Calculated properties

Calculations on Ti substituting for C (Ti(C)) in 4H-SiC (4H structure, Ti relaxed to an interstitial-like position next to the vacant hexagonal carbon site, defect charge +2, 1×10²⁰ defects per cm³, excluding scattering by free carriers) with r2SCAN + T-matrix and Boltzmann transport (remark: this method missed its lab check on dopants that give free carriers; the defect's scattering is probably a little low) yield a mean phonon-defect scattering rate (2 THz) of 0.60 ns⁻¹, a mean phonon-defect scattering rate (3 THz) of 4.1 ns⁻¹, a mean phonon-defect scattering rate (4 THz) of 28 ns⁻¹, a mean phonon-defect scattering rate (6 THz) of 120 ns⁻¹, a mean phonon-defect scattering rate (8 THz) of 250 ns⁻¹ and a mean phonon-defect scattering rate (12 THz) of 200 ns⁻¹.

With HSE06 (partly with r2SCAN force constants) + T-matrix and Boltzmann transport, we obtain for Ge on Ga's site in beta-Ga2O3 (C2/m) (tetrahedral Ga site, charge +1, no free-carrier scattering, 1e20 defects/cm³) (remark: the same calculation in r2SCAN missed its lab check on dopants that give free carriers; the defect's scattering is probably a little low; the longest shear waves are probably too slow) a mean phonon-defect scattering rate (1 THz) of 0.029 ns⁻¹.